PBEsol on HSE06 geometries predicts that the point defect Pd(Ga) in gallium nitride (charge 0, spin 3/2, about C3v symmetry, nucleus: Ga with 4 N at 1.93 to 1.95 Å, 3.2 Å from the atom with the most spin, mean of 3 alike) (remark: the sign means little, as η is near 1) has a quadrupole coupling eQVzz/h of ⁶⁹Ga of 4.53 MHz.